Computed values

Calculations on WNbCr₂O₈ [C2] with r2SCAN meta-GGA yield a maximum local magnetic moment of 2.43 Bohr magnetons, a saturation magnetic polarisation Js of 0.64 T and an energy by which FM order is favored over the best competing order of 7 meV per magnetic atom.
Calculations on perovskite TiNdO₂N with DFT (PBE) (remark: 4f moments left out) yield a magnetic moment of 0.00 μB per atom.